Calculated properties

compound & space group & case & functional & remark & result \\
\hline
alpha-Al₂O₃ & R-3c & Br_O, charge +1, no free-carrier scattering, 1e20 defects/cm³, averaged over directions & HSE06 (partly with r²SCAN force constants) + T-matrix and Boltzmann transport & the same calculation in r2SCAN missed its lab check on dopants that give free carriers & κ_lat at 300 K with the defects modeled as pure mass disorder 30.9 W m-1 K-1 \\
zinc-blende GeSi & - & Ta_Si, ordered model, charge +1, Ta relaxed off the site, like an interstitial beside a vacancy, no free-carrier scattering & PBEsol (partly with r²SCAN force constants) + T-matrix and Boltzmann transport & the same calculation in r2SCAN missed its lab check on dopants that give free carriers; rough, as it's largely extrapolated to long waves; from a small supercell, whose images affect the defect strongly; the real, disordered material conducts heat much less well; the force constants are rough & κ_L at 300 K with 1 × 10²¹ defects/cm³ 8.63 W m-1 K-1 \\
4H-SiC & P63mc & interstitial W, 4H polytype, neutral, averaged over directions & PBEsol (partly with r²SCAN force constants) + T-matrix and Boltzmann transport & the same calculation in r2SCAN missed its lab check; rough, as it's largely extrapolated to long waves; from a small supercell, whose images affect the defect strongly; the force constants are rough & κ_L at 300 K with 1 × 10²¹ defects/cm³ 28.8 W m-1 K-1 \\
β-Si₃N₄ & P6₃/m & Mg_Si, neutral, 2 unpaired electrons, averaged over directions & r²SCAN + T-matrix and Boltzmann transport & this method missed its lab check; leaves out scattering by the defect's spin or reorientation; rough, as it's largely extrapolated to long waves; this method makes the pure crystal's conductivity far too high; the force constants are rough; sensitive to a small gap between the defect's levels & κ_L at 300 K with 1 × 10²¹ defects/cm³ 26.0 W m-1 K-1 \\
wurtzite BeO & P6₃mc & Cr_Be, charge -1, 5 unpaired electrons, no free-carrier scattering, 1e20 defects/cm³ & HSE06 (partly with r²SCAN force constants) + T-matrix and Boltzmann transport & the same calculation in r2SCAN missed its lab check on dopants that give free carriers; the defect's scattering is probably a little low; leaves out scattering by the defect's spin or reorientation & in-plane (⊥ c) lattice thermal conductivity at 300 K 155 W m-1 K-1; lattice thermal conductivity along the c axis at 300 K 163 W m-1 K-1 \\
wurtzite ZnO & - & F_O, charge +1, no free-carrier scattering, 1e20 defects/cm³, averaged over directions & r²SCAN + T-matrix and Boltzmann transport & this method missed its lab check on dopants that give free carriers; the defect's scattering is probably a little low & lattice thermal conductivity at 300 K with defect scattering from force-constant changes only 40.2 W m-1 K-1 \\
diamond-cubic Ge & Fd-3m & Cd on Ge's site, charge -2, no free-carrier scattering, 1e20 defects/cm³ & HSE06 (partly with r²SCAN force constants) + T-matrix and Boltzmann transport & the same calculation in r2SCAN missed its lab check on dopants that give free carriers & phonon thermal conductivity at 300 K with mean free paths limited to 20 nm by boundary scattering 6.66 W m-1 K-1; phonon thermal conductivity at 300 K with mean free paths limited to 100 nm by boundary scattering 12.6 W m-1 K-1; phonon thermal conductivity at 300 K with mean free paths limited to 1000 nm by boundary scattering 21.2 W m-1 K-1 \\
rutile SnO2 & P42/mnm & N on O's site, charge -1, no free-carrier scattering, 1e20 defects/cm³, averaged over directions & PBEsol (partly with r²SCAN force constants) + T-matrix and Boltzmann transport & the same calculation in r2SCAN missed its lab check on dopants that give free carriers & κ_lat at 300 K with the defects modeled as pure mass disorder 38.3 W m-1 K-1 \\